4H-carborundum (P63mc), nitrogen-on-carbon substitution (NC) (site 2 of 2), site fraction 1/16; r2SCAN (remark: doubtful); net magnetic moment of the simulation cell (spin only) 0.184 μB; max. atomic spin moment m_s 0.013 μB
tetragonal ordered Li2Se0.5S0.5 (P4/mmm); MS2; mixing enthalpy with respect to Fm-3m Li2Se and Fm-3m Li2S 6.752 meV/atom
cubic ordered AlSb0.25As0.75 (P-43m); PBEsol; heat of formation -0.3 eV atom⁻¹
monoclinic Nb4TaVC2N4 (Cm); PBEsol; N(E) within ~0.4 eV of E_F 0.468 states/eV per atom; mixing enthalpy with respect to Amm2 Nb2VCN2 and Amm2 Nb2TaCN2 1.904 meV/atom
CaPbB4C4 (I422); SevenNet-0 (machine-learned potential) (remark: doubtful: the cell and its end members may not have kept one structure); mixing enthalpy with respect to I4/mcm CaB2C2 and I4/mcm PbB2C2 15.24 meV/atom
HfTiO4 (P21212); PBEsol; average volume per atom 11 Å3/atom
tetragonal dicopper antimonide (P4/nmm); PBE; lattice parameter a 4.033 angstrom; lattice parameter c 6.148 angstrom; density ρ 8.266 g/cc; mean nearest-neighbour (NN) spacing 2.617 angstrom; shortest interatomic contact 2.592 angstrom [measured: a = 4, c = 6.103 Å (C38 type, tetragonal, X-ray diffraction), density = 8.42 g/cm³ (cuprostibite, calculated from cell, natural mineral, X-ray)]
eta-MgZn2, lithium-on-magnesium substitution (LiMg), with 25% lithium; PBE; N(E) within ~0.4 eV of E_F 0.273 states/eV per atom
beta-gallium sesquioxide, nitrogen-on-oxygen substitution (NO) (site 3 of 3), with 16.7% nitrogen; HSE06@PBE (remark: doubtful); theoretical largest E_g near the Fermi energy 1.835 eV [measured: undoped Ga2O3 (β, C2/m): band gap = 5.0 eV]
tetragonal Fe2CoNi (P4/mmm); LDA; N(E) within ~0.4 eV of E_F 1.225 states/eV per atom; electron spin polarization in an energy window around E_F -67.71 %; max. atomic spin moment m_s 2.662 μB
Zr2CS MAX phase (P63/mmc); r2SCAN+rVV10; N(E) within ~0.4 eV of E_F 0.221 states/eV per atom
rhombohedral Sc2SeTe2 (R-3m); LDA (VWN); N(E) within ~0.2 eV of E_F 0.134 states/eV per atom
orthorhombic CoCrS2Br2 (Pmm2); rVV10; max. atomic spin moment m_s 2.571 μB
tetragonal ordered CuIn0.5Ga0.5S2 (I-4), neutral gallium on the indium site (GaIn), 32-atom supercell, elemental reference states; PET-OMAD-S+D3(BJ) (machine-learned potential); formation energy E_f -0.4 eV
Bi2S3 (R-3m), sheet, 2 layers; PET-OMAD-S+D3(BJ) (machine-learned potential); cleavage energy E_cl 0.6 J m⁻²
zincblende Si0.5Ge0.5, (110) facet, H-terminated 15.9 Å slab; r2SCAN; surface energy γ relative to the bulk crystal and gas-phase H2 0.263 J m⁻²
tantalum(III) nitride, (11-20)-oriented slab, approximately 7 Å thick, with Nb on the outermost Ta sites; RPBE; N(E) within ~0.2 eV of E_F 0.514 states/eV per atom
monoclinic TaNb2AsP2 (Cm); r2SCAN; N(E) within ~0.4 eV of E_F 0.202 states/eV per atom
RuAl, (110) film, about 11 Å thick; r2SCAN+SOC; theoretical E_g 0.0 eV
CuPt-ordered InGaAs2 (R3m), neutral As vacancy (next to 1 Ga and 3 In), 28-atom cell, from the pure elements; PBE (remark: doubtful: it includes the strain energy of another functional's geometry); formation energy E_f 1.6 eV
trigonal zinc germanium dinitride (P3m1), (11-20) facet, 9.6-Å-thick slab; PBEsol; ionization energy 5.2 eV
1T-titanium(IV) selenide, arsenic-on-selenium substitution (AsSe), with 25% arsenic; r2SCAN+D3(BJ); N(E) within ~0.4 eV of E_F 0.402 states/eV per atom
tetragonal Fe3C2 (I4/mmm), (110) facet, 6.0-Å-thick slab; PBE; net magnetization 0.8 μ_B/atom
orthorhombic PdZnAl4 (I222), indium-on-zinc substitution (InZn), (100)-oriented, in-plane biaxial strain of -1.2%, 1 of 4 sites doped; AM05 (remark: doubtful: it includes the strain energy of another functional's geometry); substitution energy 1.3 eV